With LC-ωPBE-D3(BJ)/SMD//B3LYP-D4, we obtain for NH4⁺-assisted Hf–O cleavage by aqueous HF2⁻ in the Hf(OH)3-OHf(OH)3 model of HfO2 (3 further explicit waters, etchant at 1 mol/L, its parts already together, a path on which the metal first binds the new group) (remark: this method missed its lab check; no saddle was found, so a constrained structure stands in for it; includes the metal's uptake of water; the metal may hold too few waters; forms with a further bridge, which can be much lower, were left out) a Gibbs energy of the first transition state relative to the separated reactants (Hf-F forms, 25 °C) of -77.0 kJ/mol.
With r2SCAN-D4/SMD//B3LYP-D4, we obtain for the aqueous cleavage of the Ge-H bond of GeH(SiH3)2-H (a cluster model of SiGe) by OH⁻ with N(CH3)4⁺ (3 further explicit waters, etchant at 1 mol/L, its parts already together, direct path with no adduct) (remark: this method missed its lab check; no saddle was found, so a constrained structure stands in for it) a Gibbs energy of the first transition state relative to the separated reactants (Ge-O forms and Ge-H breaks, 25 °C) of 133.1 kJ/mol.
Calculations on Si-H bond scission in Si(SiH3)F2-H by OH⁻ and N(CH3)4⁺ in aqueous solution (model of silicon) (3 further explicit waters, etchant at 1 mol/L, its parts already together, associative path) with ωB97M-V/C-PCM//B3LYP-D4 (remark: this method missed its lab check; no saddle was found, so a constrained structure stands in for it) yield a Gibbs energy of the first transition state relative to the separated reactants (Si-O forms and H transfer, 25 °C) of 31.0 kJ/mol.